Task: estimate the r2SCAN result for Pr$_{3}$Al$_{4}$Si$_{6}$ (#164).
Answer: phonon cutoff frequency 386 cm^-1, mean phonon frequency 230 cm^-1, Debye temperature from the first moment of the phonon density of states 441 K, largest phonon band gap 0 cm^-1, zero-point vibrational energy 42.8 meV/atom and mass-specific isochoric heat capacity at 298 K 0.412 J/(g K)

Task: estimate the r2SCAN result for MnNb$_{3}$S$_{6}$ (#182).
Answer: phonon cutoff frequency 409 cm^-1, mean phonon frequency 253 cm^-1, Debye temperature from the first moment of the phonon density of states 485 K, largest phonon band gap 67 cm^-1, zero-point vibrational energy 47.0 meV/atom and mass-specific isochoric heat capacity at 298 K 0.414 J/(g K)